DFT results

Task: estimate the r2SCAN with half a core hole result for an O atom (neighbours Ga at 1.89 Å (which has 4 O), Ga at 1.92 Å (5 O), Ga at 2.05 Å (5 O), Ga at 2.07 Å (6 O)) in reduced-density amorphous InGaZnO4 (ρ = 5.53 g cm⁻³) (defect-free, melt-quenched sample 7, broadened by 1 eV, energy scale aligned to the experimental peak of ZnO) (remark: such values missed their lab check; a learned potential made the glass).
Answer: onset of the O K-edge absorption (where the cross-section reaches 0.25 Mb) 533.55 eV, centroid of the O K-edge absorption (over 528 to 548 eV) 539.54 eV, peak energy of the O K-edge absorption (1st of 3 peaks) 536.7 eV, peak energy of the O K-edge absorption (2nd of 3 peaks) 540.1 eV and peak energy of the O K-edge absorption (3rd of 3 peaks) 542.6 eV

Q: What does r2SCAN with a full core hole give for an O atom (neighbours Ga at 1.89 Å (which has 4 O), Ga at 1.89 Å (4 O), Zn at 2.09 Å (5 O), Zn at 2.16 Å (4 O)) in a-Ga-Zn-O (cation ratio Ga:Zn = 1:1) (defect-free, melt-quenched sample 5, broadened by 1 eV, energy scale aligned to the experimental peak of ZnO) (remark: such values missed their lab check; a learned potential made the glass)?
A: The onset of the O K-edge absorption (where the cross-section reaches 0.25 Mb) is 533.13 eV, the centroid of the O K-edge absorption (over 528 to 548 eV) is 538.56 eV, the peak energy of the O K-edge absorption (1st of 2 peaks) is 535.3 eV and the peak energy of the O K-edge absorption (2nd of 2 peaks) is 544.2 eV.

Q: What does LAK with a full core hole on r2SCAN geometries give for an O atom (neighbours In at 2.05 Å (which has 4 O), In at 2.09 Å (5 O), In at 2.10 Å (6 O); 2.91 Å from the defect) at an O vacancy (charge 0; the missing O was bonded to 4 In; nearest metals In at 1.9 Å, In at 2.1 Å, In at 2.3 Å, In at 2.8 Å and In at 3.9 Å) in amorphous In2O3 (a-In2O3) (broadened by 1 eV, energy scale aligned to the experimental peak of ZnO) (remark: such values missed their lab check; a learned potential made the glass; the structure isn't a minimum in HSE06; it may ionize in a larger cell)?
A: The onset of the O K-edge absorption (where the cross-section reaches 0.25 Mb) is 530.91 eV, the centroid of the O K-edge absorption (over 528 to 548 eV) is 538.44 eV, the peak energy of the O K-edge absorption (1st of 2 peaks) is 533.8 eV and the peak energy of the O K-edge absorption (2nd of 2 peaks) is 538.4 eV.